DFT results

We ran PBEsol ΔSCF on HSE06+D3(BJ) geometries on a Mo atom (bonded to 5 S at 2.35 to 2.40 Å; 2.4 Å from the defect's centre; 3.0 Å into the monolayer MoS2 from the other interface) at an S vacancy (charge -1; spin moment 1 μB; 1.5 Å into the monolayer MoS2 from the interface) in a stack of amorphous HfO2 on monolayer MoS2 (remark: atoms' shifts narrowly missed their lab check; one small model of the interface) and found that its Mo 3d initial-state shift referenced to the same atom without the defect is -0.74 eV and its final-state relaxation contribution to the Mo 3d BE shift vs. the same atom with no defect is -0.08 eV.